Within vdW-DF-cx, KGaPbS4 (space group I-4) is found to have a hole mass (harmonic mean over directions) of 1.325 m_e.
Within r2SCAN+D3(BJ), C4H6N4O3S2 (space group P-1) (biaxially strained by -0.5% in the (100) plane) (remark: doubtful) is found to have a hole mass (harmonic mean over directions) of 5.978 m_e.
Within TASK, GeHfO3 (space group Pm-3m) (remark: doubtful) is found to have a hole mass (harmonic mean over directions) of 1.585 m_e.
Within LAK, C16H10ZnN4O2 (space group P-1) (at 2 gigapascals) is found to have a hole mass (harmonic mean over directions) of 1.823 m_e.
Within HSE06+D3(BJ), C5H16N2O10P2 (space group P-1) (at 0.5 gigapascals) (remark: doubtful) is found to have a hole mass (harmonic mean over directions) of 5.955 m_e.
Within r2SCAN+rVV10, lead carbonate (PbCO3) (space group Pmmn) (at 4 gigapascals) (remark: doubtful) is found to have a hole mass (harmonic mean over directions) of 2.511 m_e.
Within PBEsol, AlGa2N3 (space group Cmc21) (-3% uniaxial strain along [001]) is found to have a hole mass (harmonic mean over directions) of 0.537 m_e, an energy relative to the unstrained cell of 10.83 meV/atom and a uniaxial stress, positive in tension of -10.13 GPa.
LuBiC3N6 (space group R3) was studied in r2SCAN (remark: doubtful), where its hole mass (harmonic mean over directions) equals 1.947 m_e.
Within PBEsol, orthorhombic bismuth(III) selenide (+1.5% [010] uniaxial strain) is found to have a hole mass (harmonic mean over directions) of 0.324 m_e, an energy relative to the unstrained cell of 1.060 meV/atom and a uniaxial stress, positive in tension of 0.836 GPa. Measurements on unstrained Bi2Se3 (R-3m) find a hole mass of 0.125 m_e.
CaSi2O5 (space group C2/c) (fixed CaGe2O5 cell) was studied in mBJ (remark: doubtful), where its hole mass (harmonic mean over directions) equals 3.332 m_e.
Within r2SCAN, Zn4Cd6SeSTe8 (space group P1) (+0.5% biaxial strain in the (001) plane) is found to have a hole mass (harmonic mean over directions) of 0.235 m_e, an energy relative to the unstrained cell of 0.230 meV/atom and a mean in-plane stress, positive in tension of 0.315 GPa.
Within r2SCAN, BeCu2SiTe4 (space group I-42m) is found to have a hole mass (harmonic mean over directions) of 0.218 m_e.
Cs2N3I (space group P4/mbm) was studied in HSE06 (remark: doubtful), where its hole mass (harmonic mean over directions) equals 1.302 m_e.
Within PBEsol, Pb3SeTe2 (space group P-3m1) (remark: doubtful) is found to have a hole mass (harmonic mean over directions) of 0.117 m_e.
Ba2TiSnO6 (space group P4/mmm) (strained +1.8% in shear between [001] and [110]) was studied in TASK (remark: doubtful), where its hole mass (harmonic mean over directions) equals 1.203 m_e.
Ag2VPO6 (space group C2/m) (+2% biaxial strain parallel to (100), zero out-of-plane strain) was studied in PBEsol, where its hole mass (harmonic mean over directions) equals 2.437 m_e, its energy relative to the unstrained cell equals 5.704 meV/atom and its mean in-plane stress, positive in tension equals 4.044 GPa.
CdSr4O5 (space group C2/m) was studied in PBEsol (remark: doubtful), where its hole mass (harmonic mean over directions) equals 1.149 m_e.
AgLi2PSe4 (space group I-42m) was studied in PBEsol, where its hole mass (harmonic mean over directions) equals 0.961 m_e.
Sc2GeO4 (space group R-3m) (at 6 GPa) was studied in PBEsol, where its hole mass (harmonic mean over directions) equals 2.119 m_e.
Within rev-vdW-DF2, PNO2F6 (space group C2/m) (remark: doubtful) is found to have a hole mass (harmonic mean over directions) of 9.164 m_e.
Within EV93, BaCdTiSe4 (space group P21/m) (biaxially strained by +2% in the (100) plane) is found to have a hole mass (harmonic mean over directions) of 1.310 m_e.
Within mTASK, PbAg2GeO4 (space group I222) (at 16 gigapascals) is found to have a hole mass (harmonic mean over directions) of 0.821 m_e.
C22H14N2 (space group P21/c) was studied in r2SCAN+rVV10 (remark: doubtful), where its hole mass (harmonic mean over directions) equals 2.600 m_e.
N-niobium(V) oxide was studied in PBEsol, where its hole mass (harmonic mean over directions) equals 9.033 m_e.
fluorine (F) (space group R-3m) was studied in rVV10 (remark: doubtful: two programs disagree under rVV10), where its hole mass (harmonic mean over directions) equals 3.695 m_e.
CsGaCl3 (space group Fm-3m) was studied in LDA, where its hole mass (harmonic mean over directions) equals 0.642 m_e and its energy relative to the Pm-3m structure equals -27.81 meV/atom.
rhombohedral Al4C3 (space group R-3m) (+2.25% shear strain between [0001] and [11-20]) was studied in SOGGA, where its hole mass (harmonic mean over directions) equals 0.725 m_e, its energy relative to the unstrained cell equals 1.871 meV/atom and its shear stress equals 2.326 GPa.
Mg2In2S3Te2 (space group P-3m1) was studied in rSCAN, where its hole mass (harmonic mean over directions) equals 0.300 m_e.
Within PBEsol, C36H30Te6 (space group P-1) (remark: doubtful) is found to have a hole mass (harmonic mean over directions) of 4.081 m_e.
Within PBEsol, ordered Al0.5Ga0.5TaO4 (space group Cm) (remark: doubtful) is found to have a hole mass (harmonic mean over directions) of 2.954 m_e.
Within rev-vdW-DF2, C5N4 (space group R3c) (remark: doubtful) is found to have a hole mass (harmonic mean over directions) of 3.071 m_e.
Al2TeS4 (space group C2/m) (strained +4.5% in shear between [010] and [100]) was studied in rMS-RPBEl, where its hole mass (harmonic mean over directions) equals 1.040 m_e.